Simulation summary

* Mg$_2$Zn$_3$O$_5$ (magnesium zinc oxide) (R-3m), +1% [11-20] uniaxial strain: PET-OMAD-S (machine-learned potential) energy relative to the unstrained cell 0.700 meV/atom, uniaxial stress, positive in tension 2.334 GPa
* GeSb$_2$Te$_4$, sheet, biaxially strained in plane by +0.75%: PET-OMAD-S (machine-learned potential) energy relative to the unstrained cell 0.608 meV/atom, mean in-plane stress, positive in tension 0.586 N/m
* Ge$_3$Si$_7$ (R3m), (010) in-plane biaxial strain of +0.8%: PET-OMAD-S (machine-learned potential) energy relative to the unstrained cell 1.445 meV/atom, mean in-plane stress, positive in tension 1.356 GPa
* CuSr$_2$O$_2$I$_2$, sheet, biaxially strained in plane by +0.5%: DFT-PBE energy relative to the unstrained cell 0.424 meV/atom
* w-BN (P63mc), +1% biaxial strain in the (10-10) plane: DFT-PBE energy relative to the unstrained cell 3.655 meV/atom, mean in-plane stress, positive in tension 9.607 GPa
* Ga$_3$In$_3$P$_5$As (P3m1), under +1.5% shear between [1-100] and [0001]: DFT-PBE energy relative to the unstrained cell 0.529 meV/atom, shear stress 0.469 GPa
* RbZn$_4$As$_3$ (rubidium zinc arsenide) (P4/mmm), (001) in-plane biaxial strain of -0.75%: PET-OMat-S (machine-learned potential) energy relative to the unstrained cell 0.596 meV/atom, mean in-plane stress, positive in tension -0.535 GPa
* β-MnO2 (P42/mnm), +1.2% biaxial strain in the (001) plane: PW91 (remark: doubtful: it includes the strain energy of another functional's geometry) energy relative to the unstrained cell -5.095 meV/atom
* ScBiAl2O6 (R3), -0.8% uniaxial strain along [1-100]: PET-MAD-S 1.6+D3(BJ) (machine-learned potential) energy relative to the unstrained cell 0.580 meV/atom, uniaxial stress, positive in tension -2.344 GPa
* vacancy-ordered double perovskite Rb2SnCl6 (Fm-3m), -1.5% uniaxial strain along [110]: DFT-PBEsol energy relative to the unstrained cell 0.402 meV/atom, uniaxial stress, positive in tension -0.311 GPa
* AuCuSnBi (P3m1), -1% biaxial strain in the (11-20) plane: SevenNet-l3i5 (machine-learned potential) energy relative to the unstrained cell 0.977 meV/atom, mean in-plane stress, positive in tension -0.687 GPa
* VSi$_5$C$_6$ (P-4m2), +2.25% strain along the [001] axis, no transverse cell relaxation: PET-OMAD-S (machine-learned potential) energy relative to the unstrained cell 5.870 meV/atom, uniaxial stress, positive in tension 7.824 GPa
* WMoTe$_4$ (tungsten molybdenum telluride) (P-6m2), +1.6% [1-100] uniaxial strain: rev-vdW-DF2 energy relative to the unstrained cell 2.374 meV/atom, uniaxial stress, positive in tension 1.870 GPa
* Au, (001) in-plane biaxial strain of +4.5%: EAM (force field) energy relative to the unstrained cell 8.352 meV/atom, mean in-plane stress, positive in tension 2.360 GPa
* W$_2$MoO$_9$ (tungsten molybdenum oxide) (Cmmm), -1.6% [001] uniaxial strain: PET-MAD-S 1.6 (machine-learned potential) energy relative to the unstrained cell 6.630 meV/atom, uniaxial stress, positive in tension -9.152 GPa
* TiNb2CN2 (P3m1), +2.4% uniaxial strain along [11-20], other dimensions held: SevenNet-l3i5 (machine-learned potential) energy relative to the unstrained cell 7.353 meV/atom, uniaxial stress, positive in tension 8.877 GPa